Computed values

[DFT-r2SCAN] hexagonal Cu₃Mg₄ [P6/mmm]: spectral reflectance R(λ) at 450 nm = 77 %, spectral reflectance R(λ) at 550 nm = 86 %, spectral reflectance R(λ) at 633 nm = 87 %, spectral reflectance R(λ) at 650 nm = 87 %